At the RPBE level, In at the Σ27 (115) symmetric tilt grain boundary (tilt axis [1-10]) in fcc Cu (areal solute density 1/1.00 nm⁻²) (remark: the same calculation in r2SCAN missed its lab check) shows a min E_seg vs. substitutional solute in bulk Cu (E_seg < 0: segregation favored) of -0.54 eV.